Calculated properties

Compound; Symmetry; System; Method; Remark; Result
β-Si3N4; -; Os incorporated on the Si sublattice, net spin 1 μB at charge -1 and 0 μB at charge -2, in a metastable form at charge -1; DFT-r2SCAN; "one charge is never the lowest (negative U); the spin is unsure; such values missed their lab check"; "E_rel (q = -1, from the q = -2 geometry) 0.68 eV; HR factor, q = -1, starting at the q = -2 geometry 18; ħΩ (charge -1, -1/-2 configuration coordinate) 28 meV; E_rel (q = -2, from the q = -1 geometry) 0.77 eV; HR factor, q = -2, starting at the q = -1 geometry 21; ħΩ (charge -2, -1/-2 configuration coordinate) 30 meV"
Si; -; Sc interstitial, net spin 2 μB at charge +1 and 3 μB at charge 0; DD-r2SCAN; "the spin is unsure; such values missed their lab check"; "E_rel (q = +1, from the q = 0 geometry) 0.06 eV; HR factor, q = +1, starting at the q = 0 geometry 2.1; ħΩ (charge +1, +1/0 configuration coordinate) 28 meV; E_rel (q = 0, from the q = +1 geometry) 0.05 eV; HR factor, q = 0, starting at the q = +1 geometry 1.9; ħΩ (charge 0, +1/0 configuration coordinate) 27 meV"
m-HfO2; -; Mg incorporated on the Hf sublattice, net spin 0 μB at charge 0 and 1 μB at charge -1; DFT-r2SCAN; "one charge is never the lowest (negative U); such values missed their lab check"; E_rel (q = -1, from the q = 0 geometry) 3.96 eV
wurtzite GaN; P63mc; Pd on Ga's site, net spin 2 μB at charge -1 and 1 μB at charge -2; HISS; such values missed their lab check; "E_rel (q = -1, from the q = -2 geometry) 0.61 eV; HR factor, q = -1, starting at the q = -2 geometry 11; ħΩ (charge -1, -1/-2 configuration coordinate) 49 meV; E_rel (q = -2, from the q = -1 geometry) 0.60 eV; HR factor, q = -2, starting at the q = -1 geometry 12; ħΩ (charge -2, -1/-2 configuration coordinate) 45 meV"
alpha-quartz SiO2; P3221; Se incorporated on the O sublattice, net spin 1 μB at charge -1 and 0 μB at charge -2, in a metastable form at charge -1; DFT-HSE06; "one charge is never the lowest (negative U); such values missed their lab check"; "E_rel (q = -1, from the q = -2 geometry) 0.99 eV; HR factor, q = -1, starting at the q = -2 geometry 36; ħΩ (charge -1, -1/-2 configuration coordinate) 20 meV; E_rel (q = -2, from the q = -1 geometry) 1.07 eV; HR factor, q = -2, starting at the q = -1 geometry 38; ħΩ (charge -2, -1/-2 configuration coordinate) 21 meV"
monoclinic indium gallium zinc oxide (InGaZnO4); P2/m; Mn incorporated on the Ga sublattice, with its cations ordered, net spin 4 μB at charge 0 and 5 μB at charge -1; DFT-HSE06; such values missed their lab check; "E_rel (q = 0, from the q = -1 geometry) 1.44 eV; HR factor, q = 0, starting at the q = -1 geometry 31; ħΩ (charge 0, 0/-1 configuration coordinate) 43 meV; ħΩ (charge -1, 0/-1 configuration coordinate) 35 meV; emission linewidth at 0 K for hole capture by the -1 charge state 0.55 eV"
4H-SiC; P63mc; Al incorporated on the Si sublattice, on the hexagonal site of Si, net spin 1 μB at charge 0 and 0 μB at charge -1; DFT-HSE06; such values missed their lab check; "E_rel (q = 0, from the q = -1 geometry) 0.09 eV; HR factor, q = 0, starting at the q = -1 geometry 0.78; ħΩ (charge 0, 0/-1 configuration coordinate) 49 meV; E_rel (q = -1, from the q = 0 geometry) 0.22 eV; HR factor, q = -1, starting at the q = 0 geometry 2.7; ħΩ (charge -1, 0/-1 configuration coordinate) 70 meV"